Computed values

Formula & Space group & Case & Functional & Remark & Ionisation energy [eV] \\
\hline
Bi1 S3 Sb1 & Cm, No. 8 & isolated sheet, 1L & PBE+D3 & doubtful & 6.2 \\
(11-20) Al1 Ga1 N2 surface & P3m1, No. 156 & 6.2 Å thin film & DFT (LDA) & - & 6.1 \\
(100) Al2 As3 Ga1 surface & I-4m2, No. 119 & 8.0 Å thin film & TPSS & - & 5.3 \\
(010) O4 Si1 Sn1 surface & Cmmm, No. 65 & 12.9 Å thin film & DFT-r2SCAN & - & 7.6 \\